| Crystal | Space group | Case | Theory | Remark | Result |
|---|---|---|---|---|---|
| Ru | Fm-3m | under a constant hydrostatic pressure of 4 GPa, in shear on (111) along [11-2], other stresses relaxed, stress and strain counted from the hydrostatic state | DFT (PBEsol) | - | Cauchy shear stress at 1.4% shear strain 2.22 GPa; Cauchy shear stress at 3.5% shear strain 5.50 GPa; Cauchy shear stress at 7% shear strain 11.2 GPa |
| bare anatase TiO2(101) | - | Cl atom (in ClH2Si; bonded to Si, and to Ti of the surface) of reacted SiH2Cl2 (split into ClH2Si (on O and Ti) and Cl (on Ti)), coverage 0.86 per nm² | HSE06 ΔSCF on r2SCAN+rVV10 geometries | not checked against measurements; other products may be lower | ΔBE(Cl 2p3/2) vs. Cl bonded to Si in SiH2Cl2(g) -1.39 eV |
| bare Ir(111) | - | surface Ir atom (bonded to 9 Ir, and to 2 C of the adsorbate; 0.2 Å above the adsorbate-free surface's top heavy atom; one of 2 alike) beside the adsorbed product of the step Ru(EtCp)2 → Ru(EtCp)* + EtCp*, coverage 0.98 per nm² | r2SCAN ΔSCF on r2SCAN+rVV10 geometries | its lab check passed, but had no case like this; the product may have lower forms | Ir 4f7/2 core-level binding energy relative to EF (calibrated against one experimental peak) 60.62 eV; Ir 4f7/2 binding energy shift relative to the substrate peak -0.19 eV; Ir 4f7/2 initial-state shift vs. the substrate line -0.38 eV; core-hole screening contribution to the Ir 4f7/2 BE shift relative to the substrate signal 0.19 eV |
| hydroxylated m-ZrO2(001) with 7.5 bridging OH/nm² | - | band of the O-H stretch of OH bonded to two Zr (4 modes per cell), 1.1 nm² cell | rev-vdW-DF2 | not checked against measurements | out-of-plane IR intensity per cell 41 km/mol |
| one monolayer of PbGeTe2 in the SnS structure type, oriented with Ge,Te above and Pb,Te below | - | relaxed from a polar start | r2SCAN+rVV10 | not checked against measurements; another form is lower than the polar one | lattice parameter (armchair) 4.683 Å; zigzag-direction cell parameter 4.377 Å; height difference h between the uppermost and lowermost atomic planes 3.00 Å; in-plane polar displacement of the cations along the armchair (AC) direction 0.332 Å; in-plane component of the 2D polarization 277 pC/m; electric potential of the vacuum above relative to the vacuum below -0.708 V |
| dissociation of adsorbed CoCl2 into adsorbed CoCl and adsorbed Cl on the Si-terminated (111) surface of CoSi2 precovered with 9.0 Cl per nm² | - | 1.12 nm² cell | r2SCAN+rVV10//rev-vdW-DF2 | the same calculation in rev-vdW-DF2 missed its lab check on clean surfaces' barriers; the surface itself rearranges; the layer rearranges into a higher form than its reference, and a lower one may exist; an adsorbed state may be short-lived; the saddle has no imaginary mode on a rigid slab; may include a further rebuilding of the surface; the saddle is mainly another motion than the bond's breaking; the reactant is unbound in this method, so this means little | forward activation barrier from the adsorbed reactant 0.17 eV |
| fluorine-passivated α-Al2O3(0001) with 15.3 fluorine atoms per nm² | - | ligand transfer F* + AlCl(CH3)2 → CH3* + AlFCl(CH3), which hands CH3 to a top Al atom (originally bonded to 3 O and 3 F; already with 1 CH3 in place of as many F), 1.37 nm² cell | ωB97M-V//r2SCAN+rVV10 | not checked against measurements | ΔE_ads before reaction (negative if bound) -0.49 eV; reaction energy ΔE = E(separated products) − E(separated reactants), lowest-energy surface structure found 1.23 eV |
| SiN:H (Si-rich, amorphous, H content 13 at.%, model Si52N56H16) | - | reaction Si-H + NH3 → Si-NH2 + H2 of one molecule with one Si-H bond, at one 1.48 Å bond picked for a low transition state, with the attacked Si bonded to 1 H and 3 N, and the leaving H to 1 Si | transition-state theory on r2SCAN+rVV10 | not checked against measurements; the glass is a bond-switching model; other bonds change too; rough, as the saddle's unstable mode wasn't resolved; a higher saddle may lie on the way; no tunnelling or back reaction | log10 of the reaction rate per bond in s⁻¹ at 400 °C, in equilibrium with the gas at 1 bar -1.3; log10 of the reaction rate per bond in s⁻¹ at 900 °C, in equilibrium with the gas at 1 bar 1.3 |
| gaseous SiF2(NH2) | - | name: amidodifluorosilicon | binary-encounter-Bethe (BEB) theory on G0W0 levels//ωB97X-D3(BJ) | not checked against measurements | total ionisation cross section σ_ion for 10 eV electrons 0.0678 Å²; total ionisation cross section σ_ion for 12 eV electrons 0.257 Å²; total ionisation cross section σ_ion for 15 eV electrons 0.704 Å²; total ionisation cross section σ_ion for 20 eV electrons 1.92 Å²; total ionisation cross section σ_ion for 30 eV electrons 4.27 Å²; total ionisation cross section σ_ion for 50 eV electrons 6.56 Å² |
| amorphous SiO2 slab with 2.1 –OSiMe3/nm² and 2.1 OH/nm² on its surface | - | C atom (in C6H10; bonded to 2 H and 2 C; one of 2 alike) of reacted 3-hexyne (turned into C7H13 (with CH3 from the slab, on Si)), coverage 0.69 per nm² | r2SCAN ΔSCF on r2SCAN+rVV10 geometries | its lab check passed, but had no case like this; one small patch, and a learned potential made the glass; the surface is metastable, as it has a lower form; other products may be lower | C 1s core-level binding energy (CLBE, from the surface's pre-adsorption vacuum level, aligned to one measured peak) 289.56 eV |
| gaseous WCl4(OSiMe3) | - | name: tetrachloro(trimethylsiloxo)tungsten | ωB97M-V//ωB97X-D3(BJ) | not checked against measurements | adiabatic ionization energy 8.02 eV |
| In-Ga-Zn oxide (amorphous, 10:1:1 metal atomic ratio) | - | O atom (bonded to 2 In and 1 Ga; 1.92 Å from the defect) at an O vacancy (charge +2; the missing O was bonded to 3 In and 1 Ga; nearest metals Ga at 2.0 Å, In at 2.3 Å, In at 2.4 Å, In at 2.9 Å and In at 3.5 Å) | HSE06 on r2SCAN geometries | such values missed their lab check; a learned potential made the glass; includes a lasting rearrangement of the glass | ¹⁷O quadrupole coupling C_Q (eQV_zz/h) 6.22 MHz |
| Ge dangling bond bonded to two Si atoms and one Ge atom near the interface between SiO2 and fully relaxed Si0.75Ge0.25(001) | - | 1.4 Å into the Si0.75Ge0.25 from interface 1, total charge +1, reaction: Ge-H + H on an anion → bare Ge + H2 | HISS | one path at one site in one model; the same calculation in HSE06 missed its lab check | transition-state energy relative to an isolated neutral dangling bond, gas-phase H2 and a hole at the valence-band maximum of Si0.75Ge0.25 0.25 eV; ΔE of the final state (reference: dangling bond alone at q = 0, free H2, one hole at the Si0.75Ge0.25 VBM) -0.12 eV |
| clean NiAl(110) | - | ordered monolayer of the carboxylic acid C7H5F9O2 (R-COOH → RCOO* + ½ H2, R = 1H,1H,2H,2H-perfluorohexyl), 2.47 molecules per nm², 2 per cell | BEEF-vdW on rev-vdW-DF2 geometries | this kind of calculation missed its lab check; such changes were mostly too negative | ΔWF upon coating -0.86 eV |
| chlorine incorporated in place of oxygen in an amorphous oxide of In, Ga and Zn in the atomic ratio 3:2:1 | - | at an O site originally bonded to Ga at 1.88 Å, Ga at 1.89 Å, In at 2.25 Å, In at 2.29 Å | HSE06 (relaxed in HSE06) | a learned potential made the glass; not checked against measurements; one site in one model; includes a lasting rearrangement of the glass | Fermi level, counted upwards from the conduction band minimum, at which the ion takes two electrons and parts into a neutral O vacancy and a distant ion (charge +1) 0.67 eV |
| bond cleavage in adsorbed SiClI2 yielding SiI2* + Cl* on the Mo/Si termination of tetragonal MoSi2(110) | - | - | harmonic transition-state theory on RPBE//rev-vdW-DF2 | - | log10(kf/s⁻¹) at 200 °C 7.2; log10(kf/s⁻¹) at 300 °C 8.1; log10(kf/s⁻¹) at 400 °C 8.8; log10 of the site-normalized backward rate constant in s⁻¹ at unit coverages, 300 °C 9.3 |
| In-Ga-Zn oxide (amorphous, 2:1:1 metal atomic ratio) | - | O atom (bonded to 2 In and 1 Ga; 3.79 Å from the defect) at an O vacancy with one H 3.1 Å away (charge -1; as H on metal; the missing O was bonded to 1 Ga and 2 Zn; the metals nearest to the vacant site are Zn at 1.6 Å, Ga at 1.6 Å, Zn at 2.2 Å, Zn at 2.6 Å and In at 3.3 Å) | r2SCAN meta-GGA | such values missed their lab check; a learned potential made the glass; the structure isn't a minimum in HSE06; it may ionize in a larger cell; metals trap two of the electrons, and in HSE06 such forms are almost never as stable as charge +1 | ¹⁷O quadrupole coupling C_Q (eQV_zz/h) 4.98 MHz; EFG asymmetry parameter η 0.69 |
| H-Ge(111) surface with each top Ge atom singly terminated | - | etch step (*Ge)SiH3 + HCl(g) → *GeH + SiH3Cl(g) (HCl breaking the last Si-Ge back bond), 1.25 nm² cell | r2SCAN+rVV10 | - | Si-Cl distance at the transition state (a bond that the reaction forms) 2.71 Å; Ge-H distance at the transition state (a bond that the reaction forms) 1.79 Å; scissile Cl–H bond length in the transition structure 1.89 Å; scissile Si–Ge bond length in the transition structure 2.71 Å; lower bound on the magnitude of the TS imaginary frequency 461 1/cm |
| intermetallic CuAl2 | I4/mcm | substitutional-interstitial Mn-F pair (Mn on the Cu site), θ phase structure, 96-site supercell, 4.59 Å apart, sharing no host neighbours, F beside 2 Al | PBEsol on rescaled r2SCAN geometries | not checked against measurements; the functionals find different magnetic states | binding energy of the complex (positive if association is favoured) -0.025 eV |
| HCl* → Cl* + H* on CoAl(110) (Al/Co-terminated) with 7.7 Cl/nm² preadsorbed | - | 0.91 nm² cell | RPBE//rev-vdW-DF2 | the saddle is mainly another motion than the bond's breaking | reverse activation barrier from the separately adsorbed products 1.30 eV |
| 4H-SiC (P63mc) with Al on 0.781% of the C sites (3.8×10²⁰ cm⁻³) | - | periodic array of neutral dopants, site beside 4 Si (quasi-cubic), at the undoped r2SCAN lattice, site symmetry 3m, no spin-orbit coupling | LAK on r2SCAN geometries | not checked against measurements; another form is close in energy, and other methods may prefer it | hole–dopant coupling strength (RMS matrix element × cell volume, Δk = 0.31 Å⁻¹, 0.06 eV from the VBM) 71 eV Å³ |
| an extra Ti atom in amorphous LaAlO3 | - | mean over cells' lowest sites | PBEsol on r2SCAN geometries | not checked against measurements; a learned potential made the glass; charge or spin leaves the guest in some cells | ε(+/2+) − Ev 3.22 eV |
| niobium nitride Nb4N3 | I4/mmm | F at a vacancy trap on the N sublattice, the lowest of the inequivalent N sites | RPBE on rescaled r2SCAN geometries | not checked against measurements; the lowest interstitial has a host atom off its site, which may take a high barrier to reach | log10 of the vacancy concentration per host atom required to trap 50% of the F at 100 °C -11.3; log10 of the vacancy concentration per host atom required to trap 50% of the F at 400 °C -6.2; log10 of the vacancy concentration per host atom required to trap 50% of the F at 800 °C -3.8 |
| bare Cu(111) | - | band of the bend of CH bonded to two C (the 5th highest in wavenumber of 8 such; 2 modes per cell) at the reacting site after the step aniline → NHPh* + H* (aniline dissociates at a bond to H), 0.9 nm² cell | r2SCAN+rVV10 | not checked against measurements; the product may have lower forms | out-of-plane IR intensity per cell 0.1 km/mol |
| SiC (4H polytype, (0001) surface, each top Si singly H-terminated) | - | etch step (*C)2SiF2 + HF(g) + H2O(g) → (*C)SiF3 + *CH + H2O(g) (HF breaking the Si-C back bond, with H2O as the proton's relay; once the site has reacted with 1 HF), 0.98 nm² cell | RPBE//r2SCAN+rVV10 | not checked against measurements; a better way to the gas may need less; on the hexagonally stacked one of this polytype's two terraces; other bonds change too | desorption energy E_des of the volatile product -0.04 eV |
| zinc-blende ZnS | - | Mn incorporated on the Zn sublattice | DD-RSH-CAM | this charge state isn't settled | shortest Mn–S bond length, q = +1 2.40 Å; displacement of Mn from the lattice site in charge state +1 0.02 Å |
| amorphous ternary oxide containing indium and zinc in a mole ratio of 1 to 1 | - | O atom (neighbours In at 2.14 Å (which has 5 O), In at 2.15 Å (4 O), In at 2.16 Å (4 O); 1.53 Å from the defect) at an O vacancy (charge +2; the missing O was bonded to 4 In; nearest metals In at 1.7 Å, In at 2.5 Å, In at 2.7 Å, In at 2.7 Å and Zn at 3.5 Å) | LAK ΔSCF on r2SCAN geometries | not checked against measurements; a learned potential made the glass; the structure isn't a minimum in HSE06; without the cell's charged background, about 0.2 eV higher per unit of positive charge | EB(O 1s) − ⟨EB(O 1s, defect-free film)⟩ 0.59 eV |
| the reaction AlBr2* → AlBr* + Br* on Al-terminated D023-ZrAl3(110) | - | - | harmonic transition-state theory on RPBE//rev-vdW-DF2 | - | log10(kf/s⁻¹) at 200 °C 10.3; log10(kf/s⁻¹) at 300 °C 10.7; log10(kf/s⁻¹) at 400 °C 11.0; log10 of the site-normalized backward rate constant in s⁻¹ at unit coverages, 300 °C 10.6 |
| amorphous In-Ga oxide (In:Ga = 2:1) | - | O atom (of a hydroxyl; neighbours In at 2.20 Å (which has 6 O), In at 2.20 Å (7 O), In at 2.48 Å (6 O); H at 0.989 Å; 0.99 Å from the defect) at interstitial H (charge +1; as a hydroxyl; nearest metals In at 2.5 Å, In at 2.6 Å, Ga at 2.6 Å, In at 3.0 Å and In at 3.3 Å) | r2SCAN with half a core hole | such values missed their lab check; a learned potential made the glass | change in oxygen K-edge X-ray absorption onset energy from that of the same atom without the defect 1.99 eV; shift in the center of gravity of the O K-edge absorption relative to the same atom without the defect 1.28 eV |
| Si-Si oxidation in Si(OH)3-Si(SiH3)(GeH3)2 (SiGe model cluster) by H2O2(aq) | - | 3 further explicit waters, etchant at 1 mol/L, multistep oxidation | LC-ωPBE-D3(BJ)/SMD//B3LYP-D4 | this method missed its lab check | activation free energy at 25 °C (largest rise from the reactants or any earlier minimum) 116.8 kJ/mol; log₁₀(k_TST/s⁻¹) per bond (25 °C, [etchant] = 1 M) -7.7 |
| HfZrO4 | Pc | Cr on Hf's site, net spin 3 μB at charge -1 and 4 μB at charge -2 | r2SCAN + one-dimensional multiphonon theory with HSE06 coupling | from an extrapolated curve; such values missed their lab check badly, and real capture can be far faster | electron capture cross section by direct multiphonon emission at 300 K for the defect in charge state -1 2.6e-17 cm² |
| a shorted capacitor of wurtzite Al0.67Sc0.33N (0001) on Mo(110) and under W(110) | - | 8 cation planes thick, ordered alloy with zigzag chains of the rarer cation, bcc Mo and bcc W strained to fit the film, abrupt single-domain model, at the bottom electrode | TASK on r2SCAN+rVV10 geometries | the same calculation in r2SCAN+rVV10 missed its lab check; includes any change in the interface's bonding | change in electron Schottky barrier height on polarization reversal (P away from minus toward the electrode) -0.34 eV |